Calculated properties

Ta₂MoVC₄ [Pmm2] by optB88-vdW -> density of states within about 0.2 eV of the Fermi level 0.767 states/eV per atom
Zr₃RhCu₂Al₃ [P-62m] by HSE12s+SOC -> density of states within about 0.2 eV of the Fermi level 0.531 states/eV per atom
Nb₂Zn [I4/mmm] by MS2 -> density of states within about 0.2 eV of the Fermi level 0.845 states/eV per atom, mean Fermi velocity 2.923 10⁵ m/s
MoNi4 [I4/m], +1.5% biaxial strain in the (001) plane by AM05 -> density of states within about 0.2 eV of the Fermi level 1.014 states/eV per atom
MoAg₈ [I4/mmm] by LDA (remark: doubtful: the run may have ended in a false, metastable or unconverged electronic or spin state) -> density of states within about 0.2 eV of the Fermi level 0.948 states/eV per atom, largest spin moment on one atom 0.000 μB
BaSnZnSb₂ [Cmc2₁], at p = 2 GPa by HSE -> density of states within about 0.2 eV of the Fermi level 0.096 states/eV per atom
In₄N₃As [Pmm2] by r²SCAN -> density of states within about 0.2 eV of the Fermi level 0.087 states/eV per atom
CePdGa6 [P4/mmm] by r²SCAN (remark: doubtful) -> density of states within about 0.2 eV of the Fermi level 0.394 states/eV per atom
LaGaAl [P-6m2] by WC -> density of states within about 0.2 eV of the Fermi level 0.635 states/eV per atom, mean Fermi velocity 4.107 10⁵ m/s, shear modulus (Hill average) 49.88 GPa, Young's modulus (Hill average) 120.4 GPa, elastic constant C11 155.0 GPa, elastic constant C12 40.58 GPa
BaSbAs [P3m1] by r²SCAN -> density of states within about 0.2 eV of the Fermi level 0.186 states/eV per atom, Drude plasma energy (mean over directions) 2.550 eV, Drude plasma energy (in the basal plane) 3.030 eV, Drude plasma energy (along c) 1.071 eV, resistivity times mean free path, ρλ (mean over directions) 60.91 10⁻¹⁶ Ω m², resistivity times mean free path, ρλ (in the basal plane) 44.40 10⁻¹⁶ Ω m²
Ti₂Te [P6₃/mmc] by GGA-PBEsol -> density of states within about 0.2 eV of the Fermi level 0.645 states/eV per atom
Hf₂RuZn [Fm-3m] by TM -> density of states within about 0.2 eV of the Fermi level 0.505 states/eV per atom, mean Fermi velocity 4.187 10⁵ m/s
Ru₂PtAl₃ [Cmmm] by LDA+SOC -> density of states within about 0.2 eV of the Fermi level 0.279 states/eV per atom
L21 TaCo₂Ga, under biaxial strain of -3.6% in the (001) plane by LDA -> density of states within about 0.2 eV of the Fermi level 0.890 states/eV per atom, mean Fermi velocity 2.207 10⁵ m/s, spin polarisation near the Fermi level 17.36 %, largest spin moment on one atom 0.452 μB
Sc3GeO [Pm-3m], on the lattice of Sc3SnO by vdW-DF3-opt2 -> density of states within about 0.2 eV of the Fermi level 1.014 states/eV per atom
Sc₃Si₂ [P4/mbm] by LDA -> density of states within about 0.2 eV of the Fermi level 1.037 states/eV per atom
AlB2-type NbB₂, sheared by +2.4% between the [11-20] and [0001] axes by WC -> density of states within about 0.2 eV of the Fermi level 0.344 states/eV per atom, mean Fermi velocity 8.126 10⁵ m/s
PdPtSn₄ [P4/mmm] by HSE -> density of states within about 0.2 eV of the Fermi level 0.247 states/eV per atom, shear modulus (Hill average) 29.53 GPa, Young's modulus (Hill average) 80.72 GPa, elastic constant C11 142.1 GPa, elastic constant C12 83.81 GPa, elastic constant C13 77.40 GPa
MoP2 [C2/m], on the lattice of NbP2 by r²SCAN -> density of states within about 0.2 eV of the Fermi level 0.343 states/eV per atom
PdIn [Pm-3m], -0.8% uniaxial strain along [110] by mBEEF -> density of states within about 0.2 eV of the Fermi level 0.306 states/eV per atom, mean Fermi velocity 11.24 10⁵ m/s, energy relative to the unstrained cell 0.272 meV/atom, uniaxial stress, positive in tension -0.769 GPa
RbReCl₆ [R-3] by r²SCAN -> density of states within about 0.2 eV of the Fermi level 0.529 states/eV per atom, spin polarisation near the Fermi level 100 %, largest spin moment on one atom 1.414 μB
Zr₃CN₂ [Immm] by SCAN -> density of states within about 0.2 eV of the Fermi level 0.275 states/eV per atom
HfW2S2Se4 [P3m1] by rVV10 -> density of states within about 0.2 eV of the Fermi level 0.352 states/eV per atom, shear modulus (Hill average) 28.12 GPa, Young's modulus (Hill average) 69.25 GPa, elastic constant C11 126.7 GPa, elastic constant C12 18.33 GPa, elastic constant C13 19.95 GPa
AlLaPtAu [R3m] by GGA-PBEsol -> density of states within about 0.2 eV of the Fermi level 0.567 states/eV per atom, mean Fermi velocity 5.683 10⁵ m/s, shear modulus (Hill average) 27.81 GPa, Young's modulus (Hill average) 76.46 GPa, elastic constant C11 159.1 GPa, elastic constant C12 81.76 GPa
Mg₂NiAu₄ [I4/mmm] by LDA (VWN) -> density of states within about 0.2 eV of the Fermi level 0.320 states/eV per atom
WCuNi₂ [I-4m2], in the WPtNi₂ lattice by r²SCAN -> density of states within about 0.2 eV of the Fermi level 0.883 states/eV per atom, mean Fermi velocity 2.251 10⁵ m/s, largest spin moment on one atom 0.000 μB
NbIrZn [P-62m] by LDA -> density of states within about 0.2 eV of the Fermi level 0.840 states/eV per atom
Hf₂Mo [Cmcm] by LDA -> density of states within about 0.2 eV of the Fermi level 1.144 states/eV per atom
Ag₂In₂Se₃S [Pm], under uniaxial strain of +1% in the [010] direction by GGA-PBEsol -> density of states within about 0.2 eV of the Fermi level 0.054 states/eV per atom, energy relative to the unstrained cell 0.310 meV/atom, uniaxial stress, positive in tension 0.403 GPa
Zr₂PtAu [P4/mmm] by PBEsol+SOC -> density of states within about 0.2 eV of the Fermi level 1.008 states/eV per atom, mean Fermi velocity 4.924 10⁵ m/s
Hf2ZrWN4 [Pmm2] by TM -> density of states within about 0.2 eV of the Fermi level 0.359 states/eV per atom
MnIr₂ [Cmmm], under uniaxial strain of +1.2% in the [010] direction by LDA (VWN) -> density of states within about 0.2 eV of the Fermi level 1.041 states/eV per atom, spin polarisation near the Fermi level 31.73 %, largest spin moment on one atom 2.516 μB